| Compound | Symmetry | Method | Remark | Lowest zone-center optical phonon frequency (negative if imaginary) [1/cm] |
|---|---|---|---|---|
| ScIr2Ga4 | R-3m | PET-MAD-S 1.6 (machine-learned potential) | - | 71.83 |
| Ir2CuZn | P4mm | PET-OMAD-S (machine-learned potential) | - | 115.1 |
| AuSnSb2 | Cmmm | GGA-PBEsol | - | 61.28 |
| Ba2PtAuAl4 | Amm2 | PET-OMAD-S (machine-learned potential) | - | 57.30 |
| Hf3ZrBi2As2 | P3m1 | PET-OMat-S (machine-learned potential) | - | 61.82 |
| Co2Ni | I4/mmm | GGA-PBEsol | - | 186.8 |
| CrNbCN | R3m | r²SCAN | - | 170.7 |
| ZrTiAs2 | P63mc | PET-MAD-S 1.6 (machine-learned potential) | - | 94.90 |
| K2TiF5 | Immm | SevenNet-0 (machine-learned potential) | - | 91.72 |
| YVGe | P4/nmm | GGA-PBEsol | - | 111.1 |
| MgPt5Pd2 | I4/mmm | EAM (force field) | - | 70.15 |
| Ca2YAg | P4mm | MACE-MPA-0 (machine-learned potential) | - | 81.02 |
| Ba2PdGe | R3m | PET-MAD-S 1.6 (machine-learned potential) | - | 56.54 |
| Fe3Co2Ni3 | P4mm | SevenNet-l3i5 (machine-learned potential) | - | 80.44 |
| Zr2VN3 | Immm | MACE-MPA-0 (machine-learned potential) | - | 92.53 |
| Ba3MgGe2 | Ibam | MACE-MPA-0 (machine-learned potential) | - | 40.71 |
| Y5P4S | I4/m | SevenNet-0 (machine-learned potential) | - | 104.6 |
| W2Mo3Se10 | Cm | PET-OMAD-S+D3(BJ) (machine-learned potential) | - | 53.27 |
| NaLiCuF6 | P312 | GGA-PBEsol | - | 71.15 |
| InTeS | Cmcm | SevenNet-0 (machine-learned potential) | doubtful: it relaxed to a cell whose proportions differ from the given one's by over 8% | -43.48 |
| AuCuSi | F-43m | SevenNet-0 (machine-learned potential) | - | 106.4 |
| CuAlSSe | Cc | GGA-PBEsol | - | 70.43 |
| AgBS2 | P21 | PET-OMat-S (machine-learned potential) | - | 35.27 |
| Sc3Pd2Zn | P4/mmm | PET-MAD-S 1.6 (machine-learned potential) | - | 80.49 |
| Rb2CdZn2O4 | C2/m | MACE-MPA-0 (machine-learned potential) | - | 32.87 |
| Mg4Pd5Cu | P4/mmm | GGA-PBEsol | - | 62.23 |
| Fe5Co3Pt2 | P4/mmm | SevenNet-l3i5 (machine-learned potential) | - | 49.19 |
| Zn4Al | R-3m | MACE-MPA-0 (machine-learned potential) | - | 46.90 |
| Sc3Ir2Cu | P4/mmm | GGA-PBEsol | - | 80.37 |
| MgHfZn | P4/nmm | BEEF-vdW | - | 85.64 |
| NbCoP | P-62m | GGA-PBEsol | - | 163.0 |
| Ta11W | Cmmm | PET-OMat-S (machine-learned potential) | - | 76.48 |